Simulation summary

V_O + H + F complex near the a-Al2O3/a-InGaZn4O7 interface, in the amorphous Al2O3, 0.1 Å away from interface 1 by HSE06 hybrid DFT (remark: one site in one model; shallow levels aren't counted) -> stable charge across the gap of amorphous InGaZn4O7 2 e
V_O–F complex near the a-HfO2/a-InGaZn4O7 interface, in the amorphous InGaZn4O7, 0.6 Å away from interface 1 by r2SCAN meta-GGA (remark: one site in one model; shallow levels aren't counted) -> stable charge across the gap of amorphous InGaZn4O7 1 e